{"formula": "W (110), bare", "case": "reaction Hf(NMe2)4 → C8H23HfN4* + H* (by C-H scission; Hf(NMe2)4 = tetrakis(dimethylamido)hafnium) at a full inhibitor layer of trimethoxy(propyl)silane (bound by Si(nPr)(OMe)3 → SiC5H13O2* + CH2O* + ½ H2; 2.0 per nm²), 1.48 nm² cell", "xc": "r2SCAN+rVV10", "remark": "an unconfirmed saddle; the inhibitors move aside, over an unknown barrier", "Bader charge of the reacting W atom at the transition state [e]": 0.27, "Bader charge of the reacting C atom at the transition state [e]": 0.22, "Bader charge of the reacting H atom at the transition state [e]": -0.23}